Within r2SCAN+rVV10, non-crystalline Si₀.₅₇C₀.₂₅H₀.₀₉O₀.₀₉ (ρ = 2.242 g/cm³) (remark: a learned potential made the glass) is found to have a Young's modulus of 120 GPa, a mean bond length of 2.034 Å, a formation energy of -0.162 eV/atom and a pressure of -4.8 GPa.
non-crystalline In24.4Si9.2Ga4.6O61.8 was studied in r2SCAN with HSE06's shift (remark: a learned potential made the glass), where its refractive index at 633 nm equals 1.909.